Simulation summary

When the carbon impurity occupying silicon site 1 in plane 3, surrounded by 4 Si, at an amorphous Ti0.50Si0.50 contact on silicon (wide sample 10) is calculated with r2SCAN (VASP, relaxed), the segregation energy from the bulk is -0.274 eV, the shift of the electron barrier is -0.0277 eV and the volume added by the dopant is -17.5 Å³. We ran r2SCAN (VASP, relaxed, k points: 4) on an amorphous Ti0.33(Si,Ge)0.67 contact on Si0.5Ge0.5 (sample 4) with the Ge atom at site 4 of layer 1 (coordinated to 2 Ti, 1 Ge and 2 Si) replaced by Ga and found that its segregation energy from the bulk is -0.318 eV, its shift of the electron barrier is 0.103 eV and its volume added by the dopant is 0.207 Å³. We ran r2SCAN (VASP, relaxed) on In for Si in plane 1 (site 2, with 3 Co and 4 Si as neighbours) at a contact of amorphous Co0.50Si0.50 on Si, sample 1 and found that its segregation energy from the bulk is -0.822 eV, its shift of the electron barrier is -0.021 eV and its volume added by the dopant is 5.04 Å³. We ran HSE06 + SOC on the sulfur impurity occupying silicon site 8 in plane 4, surrounded by 4 Si, at an amorphous Ti0.50Si0.50 contact on silicon (wide sample 7) and found that its segregation energy from the bulk is -0.855 eV and its shift of the electron barrier is -0.528 eV. We ran r2SCAN (VASP, relaxed, k points: 4) on P substituting for Si in plane 5 (site 1, 4 Si neighbors) at the a-Ti0.50Si0.50/Si interface, sample 3 and found that its segregation energy from the bulk is -0.0313 eV, its shift of the electron barrier is -0.388 eV and its volume added by the dopant is -3.38 Å³. When substitutional B on Si site 1 (1 Ge and 3 Si neighbors) in layer 2 of the a-Ti0.50(Si,Ge)0.50/Si0.5Ge0.5 interface (sample 13) is calculated with r2SCAN (VASP, relaxed), the segregation energy from the bulk is -0.18 eV, the shift of the electron barrier is 0.133 eV and the volume added by the dopant is -11.4 Å³. We ran HSE06 + SOC on Sb for Si in the film (site 1, with 1 Ti and 3 Si as neighbours) at a contact of amorphous Ti0.50Si0.50 on Si, sample 10 and found that its segregation energy from the bulk is -0.733 eV and its shift of the electron barrier is -0.139 eV. We ran HSE06 + SOC on Ga for Si in plane 2 (site 4, with 1 Ti and 4 Si as neighbours) at a contact of amorphous Ti0.33Si0.67 on Si, sample 2 and found that its segregation energy from the bulk is -1.30 eV and its shift of the electron barrier is 0.259 eV. When the a-Ti0.62(Si,Ge)0.38/Si0.5Ge0.5 junction with Si replaced by S at site 7 of the amorphous layer (neighbors: 7 Ti + 2 Si, sample 4) is calculated with PET-MAD (a learned potential, unrelaxed), the segregation energy from the bulk is -1.69 eV. We ran r2SCAN (VASP, relaxed, spin orbit: False) on substitutional In on Si site 1 (2 Ge and 2 Si neighbors) in layer 3 of the a-Ti0.50(Si,Ge)0.50/Si0.5Ge0.5 interface (sample 9) and found that its segregation energy from the bulk is -0.556 eV, its shift of the electron barrier is 0.507 eV and its volume added by the dopant is 6.10 Å³. We ran PET-MAD (a learned potential, unrelaxed) on Si-site selenium within amorphous Ti0.50(Si,Ge)0.50 contacting Si0.5Ge0.5 (site 30 of wide sample 9, neighbouring atoms: 7 Ti, 1 Si) and found that its segregation energy from the bulk is -1.68 eV. We ran r2SCAN (VASP, relaxed) on Sb substituting for Si in plane 4 (site 1, 4 Si neighbors) at the a-Ni0.50Si0.50/Si interface, sample 3 and found that its segregation energy from the bulk is -0.542 eV, its shift of the electron barrier is -1.11 eV and its volume added by the dopant is 7.95 Å³. We ran HSE06 (VASP, unrelaxed) on S for Si in plane 1 (site 1, with 4 Si as neighbours) at a contact of amorphous Pt0.50Si0.50 on Si, sample 1 and found that its segregation energy from the bulk is -1.34 eV and its shift of the electron barrier is -0.651 eV. We ran PET-MAD (a learned potential, unrelaxed) on B substituting for Si in plane 4 (site 1, 4 Si neighbors) at the a-Co0.50Si0.50/Si interface, sample 3 and found that its segregation energy from the bulk is -0.00128 eV. We ran r2SCAN (VASP, relaxed, spin orbit: False) on In substituting for Si on the film side of the interface between Si and amorphous Ti0.50Si0.50 (sample 16, site 1, coordinated by 4 Ti and 2 Si) and found that its segregation energy from the bulk is -1.70 eV, its shift of the electron barrier is 0.0577 eV and its volume added by the dopant is 3.80 Å³. When P for Ge in plane 2 (site 3, with 1 Ge and 3 Si as neighbours) at a contact of amorphous Ti0.33(Si,Ge)0.67 on Si0.5Ge0.5, sample 3 is calculated with r2SCAN (our DFT code, on VASP's structure), the segregation energy from the bulk is -0.701 eV and the shift of the electron barrier is -0.580 eV. We ran HSE06 + SOC on B substituting for Si in plane 4 (site 1, 4 Si neighbors) at the a-Ti0.50Si0.50/Si interface, sample 23 and found that its segregation energy from the bulk is -0.691 eV and its shift of the electron barrier is 0.744 eV. We ran r2SCAN (VASP, relaxed, force limit: 0.01, spin orbit: False) on Sn substituting for Si in plane 3 (site 1, 4 Si neighbors) at the a-Ti0.50Si0.50/Si interface, sample 11 and found that its segregation energy from the bulk is 0.0577 eV, its shift of the electron barrier is -0.0259 eV and its volume added by the dopant is 7.12 Å³. When the Sb-on-Ge defect in atomic layer 4 (site 3, next to 3 Ge and 1 Si atoms) of the Si0.5Ge0.5/amorphous Ti0.50(Si,Ge)0.50 junction, sample 9 is calculated with r2SCAN (VASP, relaxed, spin orbit: False), the segregation energy from the bulk is -0.29 eV, the shift of the electron barrier is -0.545 eV and the volume added by the dopant is 13.2 Å³. We ran HSE06 + SOC on As substituting for Si in plane 4 (site 2, 4 Si neighbors) at the a-Ti0.50Si0.50/Si interface, sample 11 and found that its segregation energy from the bulk is -0.49 eV and its shift of the electron barrier is -0.479 eV. When Sn for Si in plane 4 (site 3, with 4 Si as neighbours) at a contact of amorphous Ni0.50Si0.50 on Si, sample 4 is calculated with PET-MAD (a learned potential, unrelaxed), the segregation energy from the bulk is -0.0589 eV. We ran r2SCAN (VASP, relaxed) on As replacing Ge in the amorphous layer at the Ti0.50Ge0.50/Ge interface (site 12, 7-fold Ti coordination, sample 2) and found that its segregation energy from the bulk is -1.51 eV, its shift of the electron barrier is 0.00992 eV and its volume added by the dopant is -0.292 Å³. We ran HSE06 + SOC on Se for Si in plane 5 (site 8, with 4 Si as neighbours) at a contact of amorphous Ti0.50Si0.50 on Si, wide sample 1 and found that its segregation energy from the bulk is -0.2 eV and its shift of the electron barrier is -0.362 eV. We ran HSE06 + SOC on Al for Si in plane 2 (site 2, with 2 Ge and 2 Si as neighbours) at a contact of amorphous Ti0.50(Si,Ge)0.50 on Si0.5Ge0.5, sample 5 and found that its segregation energy from the bulk is -0.289 eV and its shift of the electron barrier is 0.554 eV.